First-principles data

Q: What does r2SCAN meta-GGA give for Ca4Ta2O9 (space group #14)?
A: The nearest-neighbour Ta–O distance is 1.91 Å and the nearest-neighbour Ca–O distance is 2.26 Å.

Q: What does r2SCAN meta-GGA give for Zn3Ga (space group #139) (remark: elastically unstable)?
A: The 11 component of the elastic stiffness tensor in Voigt notation is 153 GPa, the 12 component of the elastic stiffness tensor in Voigt notation is 49.1 GPa, the 13 component of the elastic stiffness tensor in Voigt notation is 45.7 GPa, the 33 component of the elastic stiffness tensor in Voigt notation is 152 GPa, the 44 component of the elastic stiffness tensor in Voigt notation is -5.5 GPa and the 66 component of the elastic stiffness tensor in Voigt notation is -6.2 GPa.

Task: estimate the r2SCAN meta-GGA result for Ho2Fe3Si5 (space group #128).
Answer: nearest-neighbour Fe–Si distance 2.30 Å and nearest-neighbour Ho–Si distance 2.74 Å

Q: What does r2SCAN meta-GGA give for Ti9Zn2Al (space group #123)?
A: The minimum Ti–Ti interatomic distance is 2.82 Å, the nearest-neighbour Ti–Zn distance is 2.83 Å and the nearest-neighbour Ti–Al distance is 2.85 Å.

Task: estimate the r²SCAN+rVV10 result for La6BiP2Se3 (space group #12).
Answer: modulus of elasticity in shear 39.6 GPa, modulus of elasticity in tension 100 GPa, ν 0.26, volumetric mass density 6.33 g/cm3, bulk modulus B 70.5 GPa and A_U 1.5

Q: What does r²SCAN+rVV10 give for BaCaAsI (space group #160)?
A: The ΔH_f is -1.68 eV/atom.

Task: estimate the r²SCAN+rVV10 result for NaInGeSe4 (space group #82).
Answer: V_zz at the Na nucleus 0.84 ×10²¹ V/m², quadrupole asymmetry parameter for sodium 0.00, Na NQCC (absolute value) 2.12 MHz, highest nuclear quadrupole resonance frequency of sodium 1.06 MHz, V_zz at the In nucleus 12.2 ×10²¹ V/m² and quadrupole asymmetry parameter for indium 0.00

Q: What does r²SCAN+U give for BaNi2Sc8O15 (space group #36)?
A: The largest local spin moment inside an integration sphere is 1.68 μB, the average spin splitting in the highest 1 eV of occupied states is 0.015 eV and the average spin splitting within 1 eV above the conduction band minimum is 0.012 eV.

Q: What does r2SCAN meta-GGA give for SrCuSi2 (space group P21/m)?
A: The Im ε_inter at ħω = 3 eV is 14 and the Im ε_inter at ħω = 5 eV is 7.8.

Task: estimate the r2SCAN meta-GGA result for lutetium niobate (LuNbO4) (space group #12).
Answer: m_e* 1.30 m0

Q: What does HSE06 hybrid DFT give for NH4PH2S2 (space group #67)?
A: The theoretical smallest direct band-gap energy E_g,dir is 4.19 eV and the theoretical electronic band gap E_g with SOC included is 4.13 eV.

Task: estimate the HSE06 hybrid DFT result for inverse trirutile V2WO6.
Answer: theoretical smallest direct band-gap energy E_g,dir 2.26 eV and theoretical electronic band gap E_g with SOC included 2.18 eV

Q: What does r²SCAN+U+rVV10 give for Cu5PuBr12 (space group #12)?
A: The volume is 25.7 Å³/atom.

Task: estimate the r²SCAN+rVV10 result for Cs5PS4Cl2 (space group Amm2).
Answer: ΔH_f -1.53 eV/atom

Task: estimate the r2SCAN meta-GGA result for CrRh2Ir (space group #38).
Answer: nearest-neighbour Cr–Ir distance 2.65 Å and nearest-neighbour Cr–Rh distance 2.65 Å

Task: estimate the r2SCAN meta-GGA result for Zr2PdGa3 (space group #194).
Answer: mean Zr Bader volume 16.2 Å3, mean Pd Bader volume 19.8 Å3 and mean Ga Bader volume 16.6 Å3

Task: estimate the r2SCAN meta-GGA result for HfTi4Al (space group #65).
Answer: minimum Ti–Ti interatomic distance 2.87 Å, nearest-neighbour Hf–Al distance 2.93 Å and nearest-neighbour Hf–Ti distance 2.93 Å

Q: What does HSE06 hybrid DFT give for FeCo2Ni3 (space group #11)?
A: The theoretical band-gap energy is 0.00 eV.

Task: estimate the r2SCAN meta-GGA result for Ag2MgF5 (space group #60).
Answer: ΔH_f -2.13 eV/atom

Task: estimate the r2SCAN meta-GGA result for Ba2Pt4AgSn3 (space group #115).
Answer: number of electrons in occupied 5p states per Ba atom 6.0, Ba 5p-band center vs. E_F (occupied states) -13.41 eV, number of electrons in occupied 5d states per Pt atom 9.2, Pt 5d-band center vs. E_F (occupied states) -3.03 eV, number of electrons in occupied 4d states per Ag atom 9.9 and Ag 4d-band center vs. E_F (occupied states) -4.53 eV

Task: estimate the r2SCAN meta-GGA result for Cu2AgAu2Ga2 (space group #12).
Answer: copper 3d density of states at the Fermi energy per eV per copper atom 0.090, silver 4d density of states at the Fermi energy per eV per silver atom 0.048, gold 5d density of states at the Fermi energy per eV per gold atom 0.076, gallium 4s density of states at the Fermi energy per eV per gallium atom 0.13 and gallium 4p density of states at the Fermi energy per eV per gallium atom 0.31

Q: What does r2SCAN meta-GGA give for SrPdZnGa2 (space group #119)?
A: The bulk modulus B_0 is 69 GPa.

Q: What does r2SCAN meta-GGA give for Pb8Zr5Ti3O24 (space group Pm)?
A: The E above hull is 35 meV/atom, the E_coh is 5.96 eV/atom, the volumetric mass density is 7.85 g/cm3 and the formation energy E_f calculated with spin–orbit coupling (SOC) is -2.571 eV/atom.

Q: What does r²SCAN shifted to the HSE06 gap give for Cs2BaPbF6 (space group #225)?
A: The static refractive index n(0) is 1.56, the optical dielectric constant is 2.44, the RI at 589 nm is 1.58, the V_d is 46, the photon energy at which the direct absorption coefficient reaches 1 μm⁻¹ is 6.09 eV and the theoretical onset–gap separation (E_onset − E_gap) is 0.32 eV.